Calculated properties

| crystal | space group | functional | result |
|---|---|---|---|
| YbCo₂ | Fd3̄m, #227 | r2SCAN | g(EF) 1.10 per eV per atom |
| SrAg2GeSe4 | Pmn21 | HSE06 | computed direct band gap 1.90 eV; computed Eg (with SOC) 1.57 eV |
| Fe2NiCu | P4mm | r2SCAN | real dielectric function ε1(633 nm) -10; Im(ε) at 633 nm 21 |
| BaSnBi | Immm, #71 | r2SCAN+rVV10 | lightness in the CIE L*a*b* color space 70; a* value 0.00; b* value -4; CIELAB chroma 4 |